{"compound": "NaAg3Li2Sb2", "space_group": "P3m1, trigonal", "method": "PET-OMat-S (machine-learned potential)", "volume [Å³ per atom]": 22}
{"compound": "Sr4Sc4In3Ga", "space_group": "I4mm", "method": "HSE06", "volume [Å³ per atom]": 32}